First-principles data

DFT (PBE) gives the (0001) BaCe2Rh6 surface in R-3m, #166 a work function of 2.25 eV. r2SCAN meta-GGA gives the (3 3 1) Heusler Pd2ZrIn surface a work function of 4.27 eV. r2SCAN meta-GGA predicts that the (0 1 2) Rh2Ge surface in Pnma, #62 has a work function of 4.73 eV. DFT (PBE) predicts that the (112) surface of TaIr in P4/mmm has a work function of 3.97 eV. r2SCAN meta-GGA gives the (111) surface of Ca2PtAu in Fm-3m a work function of 3.02 eV. r2SCAN+rVV10 gives the (10-12) Hf2HgC surface in P63/mmc, #194 a work function of 3.72 eV. In experiments on Ag (Fm-3m), the work function is 4.52 eV. r2SCAN meta-GGA gives the (10-11) 4H-Ag surface a work function of 4.30 eV. r2SCAN+rVV10 gives the (1 1 0) TiVTc2 surface in Fm-3m, #225 a work function of 4.66 eV. r2SCAN meta-GGA gives the (1 0 3) LaPt2Sn2 surface in P4/nmm, #129 a work function of 4.04 eV. r2SCAN+rVV10 gives the (1 1 0) CsCl-type YAl surface a work function of 3.44 eV. DFT (PBE) gives the (1 1 2) BaNiS2 surface in P4/nmm, #129 (ISPIN = 1) a work function of 4.12 eV. DFT (PBE) gives the (1 0 1) Sc2ZrAl surface in I4/mmm, #139 a work function of 3.75 eV. DFT (PBE) gives the (1 1 1) TlTe surface in Fm-3m, #225 a work function of 4.98 eV. r2SCAN meta-GGA gives the (1 0 3) PdPt4Si surface in I4/mcm, #140 a work function of 5.41 eV. r2SCAN+rVV10 predicts that the (10-17) surface of Ba3Si4H2 in R-3m has a work function of 2.92 eV. DFT (PBE) gives the (10-10) ThB2 surface in P6/mmm, #191 a work function of 2.76 eV. DFT (PBE) gives the (01-12) surface of YNb2CN2 in P-3m1 a work function of 2.65 eV. r2SCAN meta-GGA predicts that the (001) surface of Ti2Nb2CuZn in Pmma has a work function of 4.50 eV. r2SCAN meta-GGA predicts that the (2 1 1) BaSrPd2 surface in Fm-3m, #225 has a work function of 2.49 eV. DFT (PBE) gives the (1 0 0) VW surface in P4/nmm, #129 a work function of 4.02 eV. r2SCAN+rVV10 predicts that the (1 1 1) LiY2Ru surface in Fm-3m, #225 has a work function of 2.76 eV. r2SCAN meta-GGA predicts that the (1 1 0) CaPdSi3 surface in I4mm, #107 has a work function of 4.10 eV. r2SCAN meta-GGA predicts that the (0 0 1) CaThGe3 surface in Pmmn, #59 has a work function of 1.84 eV. r2SCAN meta-GGA predicts that the (1 1 -1) Ba2Pd2Pb surface in C2/c, #15 has a work function of 2.60 eV. r2SCAN+rVV10 predicts that the (1 1 1) Ca2NiPd surface in Fm-3m, #225 has a work function of 3.05 eV. DFT (PBE) predicts that the (1 1 0) NiBe3 surface in Pm-3m, #221 (ISPIN = 1) has a work function of 4.82 eV. r2SCAN meta-GGA predicts that the (0 0 1) K2Zr11NbTe8 surface in Cmmm, #65 has a work function of 0.94 eV. DFT (PBE) gives the (1 1 0) LiPd2Pb surface in Fm-3m, #225 a work function of 4.01 eV. r2SCAN meta-GGA predicts that the (1 0 1) L10 PtZn surface has a work function of 5.02 eV. DFT (PBE) gives the (11-20) V5Pt surface in P-3m1, #164 a work function of 4.58 eV. r2SCAN meta-GGA gives the (10-11) LiAc2Rh3 surface in R-3m, #166 a work function of 2.72 eV. r2SCAN meta-GGA predicts that the (10-10) Zr3Tc2Ga3B surface in P63/mcm, #193 has a work function of 4.75 eV.